Relaxed structures from a DFT study of the aqueous cleavage of the Si-Ge bond of Si(GeH3)2(OH)-GeH3 (a cluster model of SiGe) by water (helped by NH3); 3 further explicit waters

They can include metastable forms and fragments. Learned potentials proposed many of the starting structures.

The reactants' complex (3 Ge, 21 H, 1 N, 5 O and 1 Si atoms, singlet), relaxed in B3LYP-D4 in a continuum of water:
31
pbc="F F F"
O 0.035 -0.084 0.081
Si 0.509 -0.455 1.586
Ge 2.818 -1.125 1.657
Ge 0.263 1.424 3.069
Ge -0.782 -2.263 2.509
O 0.216 0.803 -4.072
N -1.073 2.217 -0.654
O -2.282 0.872 -2.869
O 1.696 -0.074 -1.955
O -2.045 -1.245 -1.071
H -1.617 1.925 -1.496
H 3.094 -2.337 0.733
H 3.254 -1.536 3.084
H 3.77 0.008 1.202
H 1.118 2.633 2.614
H 0.686 1.09 4.519
H -1.204 1.918 3.128
H -0.305 -2.645 3.93
H -0.689 -3.542 1.641
H -2.285 -1.908 2.618
H 0.306 0.161 -4.793
H 0.779 0.446 -3.336
H -1.703 2.607 0.053
H -0.586 1.335 -0.28
H -0.382 2.927 -0.914
H -1.435 0.828 -3.372
H -2.272 0.058 -2.311
H 1.079 -0.112 -1.162
H 2.02 -0.98 -2.069
H -1.236 -0.865 -0.615
H -1.749 -2.083 -1.454

The products' complex (3 Ge, 21 H, 1 N, 5 O and 1 Si atoms, singlet), relaxed in B3LYP-D4 in a continuum of water:
31
pbc="F F F"
O -0.044 0.536 0.632
Si -1.094 0.009 -0.473
Ge -0.697 1.044 -2.607
Ge -3.334 0.486 0.279
Ge 2.798 -1.608 -1.773
O 0.714 -1.129 2.546
N 2.197 1.72 0.009
O -0.989 -1.624 -0.772
O -0.813 -3.128 1.502
O -0.848 2.347 2.453
H 2.186 2.686 0.351
H -1.391 0.316 -3.783
H -1.215 2.503 -2.625
H 0.812 1.113 -2.948
H -4.419 0.134 -0.77
H -3.695 -0.307 1.562
H -3.532 1.983 0.625
H 1.612 -1.98 -2.677
H 3.348 -0.233 -2.191
H 3.908 -2.665 -1.92
H -0.979 -2.217 0.024
H 0.433 -0.469 1.844
H 2.319 1.727 -1.01
H -1.659 -3.175 1.973
H 2.992 1.227 0.429
H 2.339 -1.547 -0.308
H 1.26 1.214 0.264
H 0.398 -0.759 3.384
H -0.275 -2.46 2.001
H -0.575 1.681 1.766
H -1.759 2.576 2.215

An intermediate (3 Ge, 21 H, 1 N, 5 O and 1 Si atoms, singlet), relaxed in B3LYP-D4 in a continuum of water:
31
pbc="F F F"
O 1.029 0.659 0.059
Si 0.438 -1.015 -0.333
Ge 1.476 -1.034 -2.509
Ge -0.626 -3.347 -0.86
Ge 1.64 -2.027 1.494
O -2.26 3.48 0.608
N -0.381 2.595 -1.297
O 0.821 1.509 2.644
O -1.129 -0.361 -0.116
O -1.875 1.202 2.036
H 1.981 0.751 -0.098
H 2.035 -2.424 -2.898
H 2.64 -0.02 -2.693
H 0.429 -0.676 -3.598
H 0.414 -4.461 -1.221
H -1.452 -4.04 0.284
H -1.633 -3.446 -2.064
H 2.159 -3.447 1.159
H 0.706 -2.196 2.722
H 2.865 -1.218 2.005
H -2.199 2.669 1.181
H 0.218 3.36 -1.623
H 0.199 1.875 -0.785
H -0.829 2.156 -2.108
H -1.117 2.973 -0.652
H 1.186 0.804 3.2
H 0.944 1.186 1.714
H -3.182 3.513 0.311
H -1.846 -0.99 -0.276
H -0.991 1.355 2.441
H -1.66 0.614 1.273

An intermediate (3 Ge, 21 H, 1 N, 5 O and 1 Si atoms, singlet), relaxed in B3LYP-D4 in a continuum of water:
31
pbc="F F F"
O -0.929 1.349 0.246
Si -1.536 -0.033 -0.453
Ge -2.21 0.624 -2.654
Ge -3.273 -0.928 0.928
Ge 1.903 -0.7 -2.828
O -0.502 1.258 2.873
N 1.913 1.653 0.093
O -0.382 -1.226 -0.531
O 1.945 0.084 2.448
O 0.927 -2.274 1.63
H 2.319 2.589 0.191
H -2.425 -0.604 -3.564
H -3.539 1.411 -2.601
H -1.153 1.533 -3.316
H -3.844 -2.234 0.336
H -2.735 -1.242 2.342
H -4.437 0.074 1.079
H 1.601 -0.099 -4.275
H 2.873 0.508 -2.394
H 3.094 -1.65 -3.305
H 2.645 -0.01 3.112
H -0.833 1.344 1.244
H 2.302 1.193 -0.746
H 0.389 0.83 2.856
H 2.112 1.083 0.945
H 0.322 -1.132 -1.257
H 0.878 1.716 -0.002
H -1.089 0.604 3.282
H 1.672 -0.839 2.195
H 0.439 -1.949 0.834
H 1.554 -2.932 1.292
